Calculated properties

Q: What does HSE06 on r2SCAN+rVV10 geometries give for the zinc-blende phase of Al0.75Sc0.25N in which silicon substitutes for 4.17% of the cations and carbon for 4.17% of the anions (fully relaxed, single Al34Sc12Si2C2N46 SQS) (remark: not checked against measurements)?
A: The VBM relative to wurtzite, aligned at the anions is 0.02 eV and the E_CBM − E_CBM(wurtzite), aligned at the anions is -0.75 eV.